rev-vdW-DF2 gives the reaction SiCl* → Cl* + Si* on Si-terminated tetragonal MoSi2(112) precovered with 4.8 Si per nm² (1.24 nm² cell) (remark: the barrier may be far too high, as the path may not begin at the reactant's lowest pose; the surface itself rearranges; a lower path, on which other bonds change too, may exist) a silicon-chlorine distance in the activated complex (bond being broken) of 2.58 Å, a ν‡ (magnitude of the imaginary frequency, fixed slab) of 153 cm^-1, a q_Bader(ads) at the TS of -0.41 e and a ZPE(TS) − ZPE(reactant state) of -0.03 eV.
rev-vdW-DF2 gives the bond scission step SiCl2OC(CH3)(CHC(CH3)(O))* → SiClOC(CH3)(CHC(CH3)(O))* + Cl* on the Ru/Si termination of CsCl-type RuSi(110) (remark: the saddle has no imaginary mode on a rigid slab) a silicon-chlorine distance in the activated complex (bond being broken) of 3.92 Å, a q_Bader(ads) at the TS of -0.53 e and a ZPE(TS) − ZPE(reactant state) of -0.02 eV.